tetragonal Sc$_4$Co in I4/m, #87, +1% biaxial strain in the (100) plane by MS0 => average DOS within approximately ±0.2 eV of the Fermi level 1.104 states/eV per atom